According to PBEsol+U, CaPtAgGe2 (calcium platinum silver germanide) (I-4m2, no. 119) has a calculated bandgap of 0.00 eV. At the HSE06 level, infinite-layer CaCuO2 shows a V/N of 11.7 Å^3/atom. At the r²SCAN level, MgZnGeS4 (I-4, no. 82) (remark: without LO-TO splitting) shows an ω_max(Γ) of 388 cm^-1. According to PBEsol, InGaAsP (P-4m2, no. 115) has a lowest optical-branch frequency at the BZ center (negative for an imaginary mode) of 48.38 cm^-1.